DFT results

* Sc2MoN in P-1: DFT-r2SCAN ρ 5.42 g/cc, energy relative to competing phases 39 meV per atom, E_coh 5.68 eV atom⁻¹, density of states at the Fermi level 0.45 per eV per atom
* WC-type TaN: DFT-r2SCAN ρ 15.03 g/cc, E_coh 7.71 eV atom⁻¹, density of states at the Fermi level 0.027 per eV per atom [lab value: TaN (hexagonal, P-62m): cohesive energy = 7.8 eV per atom (atomization enthalpy at 298 K, thermochemical cycle); TaN (ε, hexagonal, P-62m): density = 14.3 g/cm³]
* tetragonal Y2Fe3CoGe4 (yttrium iron cobalt germanide) in P-4m2, tetragonal: DFT-r2SCAN ρ 6.96 g/cc, energy relative to competing phases 22 meV per atom, E_coh 4.72 eV atom⁻¹, density of states at the Fermi level 0.34 per eV per atom
* rock-salt TaC in Fm-3m, no spin: DFT-r2SCAN ρ 14.43 g/cc, E_coh 8.47 eV atom⁻¹, density of states at the Fermi level 0.299 per eV per atom [lab value: TaC (NaCl type, Fm-3m): cohesive energy = 8.49 eV per atom; TaC (fcc, Fm-3m): density = 14.5 g/cm³]
* orthorhombic PbHg2F6 (lead mercury fluoride) in Immm, orthorhombic: DFT-r2SCAN ρ 8.81 g/cc, energy relative to competing phases 1 meV per atom, E_coh 2.93 eV atom⁻¹
* Mo9Ge in P42/mmc: DFT-r2SCAN ρ 9.99 g/cc, energy relative to competing phases 105 meV per atom, E_coh 5.41 eV atom⁻¹, density of states at the Fermi level 0.74 per eV per atom
* Bi2S3 in P21/m, no spin: r²SCAN+rVV10 ρ 6.60 g/cc, E_coh 3.27 eV atom⁻¹ [lab value: Bi2S3 (Pnma): cohesive energy = 1393.7 kJ/mol (298 K, standard enthalpy of atomisation); Bi2S3 (bismuthinite, Pnma): density = 6.78 g/cm³ (natural mineral)]
* orthorhombic Ti-Hg compound Ti5Hg in Pmmn, orthorhombic: DFT-r2SCAN ρ 6.88 g/cc, E_coh 3.99 eV atom⁻¹, density of states at the Fermi level 0.503 per eV per atom